| Formula | Space group | System | Functional | Remark | Result |
|---|---|---|---|---|---|
| HfSiO4 (hafnium orthosilicate) | I4_1/amd, tetragonal | boron–silicon complex (BSi–SiHf), charge -2, spin 1/2, about Cs symmetry, nucleus: Si with 3 O at 1.75 to 1.80 Å, part of the defect and with the most spin | r2SCAN on HSE06 geometries | - | spin-up minus spin-down electron count in the atom's Voronoi cell 0.611 electrons |
| 4H-silicon carbide | - | sulfur incorporated on the carbon sublattice (SC), 4H polytype, charge +1, spin 1/2, on the hexagonal site of C, about Cs symmetry, nucleus: Si with 4 C at 1.88 to 1.90 Å, 2.72 Å from the atom with the most spin | r2SCAN on HSE06 geometries | the isotropic part lacks core polarization | ²⁹Si a_iso 5.47 MHz; anisotropic HF interaction constant b for ²⁹Si (defined by A∥ = a + 2b) -2.06 MHz |
| gaseous ZnEt(OtBu) | - | name: (tert-butoxo)(ethyl)zinc | G0W0@ωB97X-D3(BJ)//ωB97X-D3(BJ) | not checked against measurements | binding energy of occupied level 20, counted from the highest, with levels of like energy grouped 24.5 eV; binding energy of occupied level 21, counted from the highest, with levels of like energy grouped 29.4 eV |
| CH3CCHC(CH3)O(ads) → CH3CCHCCH3(ads) + O(ads) on Al-terminated NiAl(100) | - | - | optB88-vdW//rev-vdW-DF2 | not checked against measurements | energy change of the surface reaction, each species adsorbed on its own -1.42 eV |
| amorphous GaZnO_x (Ga/Zn = 1/2) | - | O atom (bonded to 3 Ga at 1.84 to 2.03 Å), defect-free, quenched sample 4 | LAK on r2SCAN geometries | such values missed their lab check; a learned potential made the glass | C_Q(¹⁷O) 4.49 MHz |
| Fd-3m Ge with [Zn_Ge] = 1.4×10²¹ cm⁻³ (3.12% of lattice sites) | - | periodic array of neutral dopants, at the undoped r2SCAN lattice, no spin-orbit coupling, conduction band edge taken at L | DFT (r2SCAN) | not checked against measurements | energy of the lowest split conduction-band-edge level in the doped crystal relative to the undoped edge 0.109 eV; lowest-sublevel spectral weight of the split conduction band minimum (CBM) 73 %; energy of the second-lowest split conduction-band-edge level in the doped crystal relative to the undoped edge 0.437 eV; unfolding weight of the second CBM sublevel in order of increasing energy 19 % |
| monoclinic hafnium dioxide | - | titanium–nitrogen complex (Ti_Hf–N_i), charge -1, on the O site with 3 Hf at 2.04 to 2.14 Å, atom: O with 1 N at 1.46 Å, 1 Ti at 1.95 Å and 2 Hf at 2.17 to 2.72 Å, part of the defect | r2SCAN ΔSCF | such values missed their lab check | ΔEB(O 1s) relative to the perfect-crystal O site average 0.92 eV; initial-state component of the O 1s XPS chemical shift, referenced to the mean of all oxygen sites in the defect-free crystal 1.16 eV; screening contribution to the O 1s binding-energy shift vs. the oxygen site average in the pristine crystal -0.24 eV |
| I/Si(100), coverage 8.5 I nm⁻², adsorbed on the clean p(2×2) buckled-dimer reconstruction | - | reaction 1/2 I2(g) → I(surface), 1.18 nm² cell | RPA@PBEsol//r2SCAN+rVV10 | r2SCAN+rVV10 missed its lab check on metals; a rebuilt layer, which a real surface needn't reach | avg. reaction energy, zero to current coverage -1.35 eV |
| clean MgO(100) | - | O atom (bonded to C; O-C 1.14 Å; one of 2 alike) of intact adsorbed Mo(CO)6, coverage 0.71 per nm² | r2SCAN ΔSCF on r2SCAN+rVV10 geometries | not checked against measurements; a bond of the surface opens | core-level O 1s binding-energy shift relative to O bonded to C in gaseous hexacarbonylmolybdenum -1.81 eV; initial-state part of the O 1s shift (relative to O bonded to C in gaseous hexacarbonylmolybdenum) -1.00 eV; final-state (screening) part of the O 1s shift (relative to O bonded to C in gaseous hexacarbonylmolybdenum) -0.81 eV |
| isolated Ag atom dissolved in a-SiO2 (OH:Si = 1:6) | - | charge +1, mean over cells' lowest sites | DFT (r2SCAN) | the glass is a bond-switching model | Bader charge on the Ag atom 0.75 e; total spin magnetic moment 0.0 μB |
| fluorinated m-HfO2(-111), F areal density 18.3 × 10¹⁴ cm⁻² | - | reaction Hf(DME)* + 4 F* → Hf vacancy + HfF4(DME)(g) (DME = 1,2-dimethoxyethane) at a top Hf atom (originally bonded to 6 F; already out on the surface, 6.3 Å from its lattice site), in a rebuilt form of the surface, 1.31 nm² cell | rev-vdW-DF2//r2SCAN+rVV10 | not checked against measurements; includes a rearrangement of the surface; the surface has many rebuilt forms, and lower ones may exist; the surface is metastable, as it has a lower form | E_des of the etch product 2.88 eV |
| parallel MgCl2/PtS2 bilayer (MgCl2 on top) in AbC CaB stacking | - | sites lettered from the bottom, anions in capitals, strained to a common lattice | rev-vdW-DF2 | not checked against measurements | relative stacking energy (AbC AbC taken as zero) 56.62 meV per unit cell; vertical separation between the closest atomic planes of neighboring layers 3.651 angstrom; change in electrostatic potential from the bottom vacuum to the top vacuum 87.1 mV |
| aqueous conversion of [Ce(C2F3O2)(H2O)8]²⁺ (tricapped trigonal prismatic, doublet, ligand bound by 1 carboxyl O) to [Ce(C2F3O2)(H2O)7]²⁺ (dodecahedral, doublet, ligand bound by 1 carboxyl O) | - | balanced by liquid water; ligand, in any protonation state: trifluoroacetate | ωB97M-V/SMD//B3LYP-D4 with no outer waters | not checked against measurements | ΔG°(25 °C) -3.5 kJ/mol |
| the first intermediate in the aqueous cleavage of the B-O bond of B(OH)F-OSi(OH)3 (a cluster model of borosilicate glass) by water (helped by NH3) | - | 3 further explicit waters, etchant at 1 mol/L, associative path; at this point: adduct | ωB97M-V/SMD//B3LYP-D4 | - | B(central)–O(leaving) Wiberg index 0.84; net atomic charge of the boron centre from intrinsic atomic orbitals 0.96 e; IAO partial charge of the leaving oxygen atom -0.92 e |
| one He atom on free-standing monolayer 1H-MoSe2 with O in place of one Se of the upper face | - | - | transition-state theory on r2SCAN+rVV10 | not checked against measurements; rough, by a factor of ten or more; no tunnelling | log10(k/s⁻¹) for crossing the permeation barrier, per pore, from the gas at 1 bar and 25 °C -74.7; log10 of the pre-exponential factor in s⁻¹ for permeation per pore from the gas at 1 bar and 25 °C 5.8; log10(k/s⁻¹) for crossing the permeation barrier, per pore, from the gas at 1 bar and 400 °C -29.3; log10 of the pre-exponential factor in s⁻¹ for permeation per pore from the gas at 1 bar and 400 °C 6.3 |
| O-vacancy–H complex near the interface of SiO2 on the basal polar faces of 4H-SiC | - | 5.0 Å into the amorphous SiO2 from interface 1, the Si face, (0001), of 4H-SiC against SiO2 | HISS | one site in one model; not checked against measurements | passivation energy (negative if exothermic) relative to molecular H2, for EF at the 4H-SiC mid-gap 0.06 eV |
| ordered Ga0.875Al0.125As | F-43m, cubic | selenium incorporated on the arsenic sublattice (SeAs), an ordered alloy, on the 16e site with 1 Al + 3 Ga neighbours at a mean 2.45 Å | DFT (r2SCAN) | - | Q_Bader(Se), q = +1 -1.02 e |
| α-cristobalite SiO2(101) with 4.9 single silanols per nm² | - | reaction Mg-O-H* + TiCl4 → Mg-O-TiCl3* + HCl (next cycle's ligand exchange; following O-H* + MgCp2 → O-Mg(C5H5)* + CpH and then O-Mg(C5H5)* + H2O → O-Mg(OH)* + CpH; the grafted Mg is bonded to two O and one OH of the surface), 1.63 nm² cell | r2SCAN+rVV10 | this method missed its lab check on barriers; other bonds change too; the reference surface relaxed to a lower form; the starting fragment isn't quite the equation's | energy barrier relative to the adsorbed reactants 0.79 eV; overall activation energy (maximum energy increase from any state to any later state, including desorption) 0.92 eV |
| YAG (yttrium aluminum garnet) | Ia-3d, cubic | cadmium incorporated on the yttrium sublattice (CdY) | DD-RSH-CAM | the carriers may be the host's own; a charge may not be stable; a further charge may be stable; this method missed its lab check | maximum stable charge state, q_max 1 e |
| amorphous mixed oxide of indium, gallium and zinc in the atomic proportions 2:3:1 | - | In atom (bonded to 5 O; 2.86 Å from the defect) at an O vacancy holding one H (charge +1; as H on metal; the missing O was bonded to 2 In, 1 Ga and 1 Zn; nearest metals Ga at 2.1 Å, In at 2.2 Å, Zn at 2.3 Å, In at 2.9 Å and Ga at 3.5 Å) | HSE06 on r2SCAN geometries | such values missed their lab check, which had only other elements; a learned potential made the glass | ¹¹⁵In C_Q 204 MHz |
| clean TiN(100) | - | surface Ti atom (bonded to 5 N, and to Cl of the adsorbate; level with the adsorbate-free surface's top heavy atom; one of 3 alike) beside intact adsorbed InCl3, coverage 0.86 per nm² | r2SCAN ΔSCF on r2SCAN+rVV10 geometries | its lab check passed, but had no case like this; partly dissociated, with a bond stretched by over 18% | Ti 2p3/2 core-level shift with respect to the substrate line 0.40 eV; initial-state component of the Ti 2p3/2 binding energy shift with respect to the substrate line 0.51 eV; final-state contribution to the Ti 2p3/2 core-level shift relative to the substrate peak -0.11 eV |
| a-La2Si2O7 | - | reaction Si-O + H2 → Si-H + H-O of one molecule with one Si-O bond, at one 1.63 Å bond picked as typical, with the attacked Si bonded to 4 O, and the leaving O to 1 Si and 2 La at angles of 103° and 134° to the bond | transition-state theory on r2SCAN+rVV10 | not checked against measurements; a learned potential made the glass; other bonds change too; may be several orders of magnitude too high; the search is unsure in glasses with a metal; the highest of 2 saddles; includes the molecule's move from another atom, where it may react more easily; no tunnelling or back reaction | intrinsic rate constant at 25 °C with the molecule in place at the bond (log10 of the value in s⁻¹) -24.0 |
| F_O in amorphous In-Zn oxide (In:Zn = 1:5) | - | at an O site originally bonded to Zn at 1.98 Å, Zn at 2.01 Å, In at 2.16 Å, In at 2.23 Å | HSE06 (relaxed in HSE06) | a learned potential made the glass; not checked against measurements; one site in one model | Fermi level, counted upwards from the conduction band minimum, at which the ion takes two electrons and parts into a neutral O vacancy and a distant ion (charge +1) 0.61 eV |
| Si-O acid hydrolysis of Si(OH)3-OSi(NH2)3 (SiON cluster model) by H3O⁺(aq) | - | 3 further explicit waters, etchant at 1 mol/L, associative path | ωB97M-V/C-PCM//B3LYP-D4 | this method missed its lab check; the change with temperature is unreliable | base-10 logarithm of the per-bond Eyring rate in s⁻¹ at 80 °C and an etchant concentration of 1 mol L⁻¹ -2.4; base-10 logarithm of the per-bond Eyring rate in s⁻¹ at 160 °C and an etchant concentration of 1 mol L⁻¹ 0.6 |